Computed values

HSE06+D3(BJ) gives InSbSe₃ [P2₁/m, No. 11] (remark: doubtful: the gap is so narrow that the bands may be inverted) a reciprocal of the direction-averaged inverse hole effective mass of 0.529 m₀.
DFT (r2SCAN) gives AsMn₂ [P4/nmm, No. 129] a magnetization M of 2.49 Bohr magnetons per atom.